DFT-r2SCAN gives La5 Y3 (Cmmm) a V/N of 36 Å3/atom.
DFT-r2SCAN predicts that scheelite-type CsTcO4 (I41/a) has a V/N of 21 Å3/atom.
r2SCAN+U gives Cu2 Mn1 O6 Pa1 (P1) a V/N of 12 Å3/atom.
DFT-r2SCAN predicts that B1 Ca1 Ga2 Rh2 (P4/mmm) has a V/N of 16 Å3/atom.
DFT-r2SCAN gives Hg1 K2 O12 Pu3 (C2/m) a V/N of 17 Å3/atom.
DFT-r2SCAN gives CaLa4Al2 (R-3m) a V/N of 32 Å3/atom.
DFT-r2SCAN predicts that F6 Fr2 Pd1 Tl1 (Fm-3m) has a V/N of 20 Å3/atom.
DFT-r2SCAN predicts that Co1 Cu3 Ge4 La2 (P-4m2) has a V/N of 18 Å3/atom.
DFT-r2SCAN gives P7 Rh12 Sr2 (P-3) a V/N of 15 Å3/atom.
r2SCAN+rVV10 gives Pa1 Rb3 Te4 (Cmmm) a V/N of 42 Å3/atom.
DFT-r2SCAN gives B4 Ca2 Ir4 Rh1 (Fmmm) a V/N of 14 Å3/atom.
DFT-r2SCAN predicts that Cr1 Ta4 W1 (P4/mmm) has a V/N of 17 Å3/atom.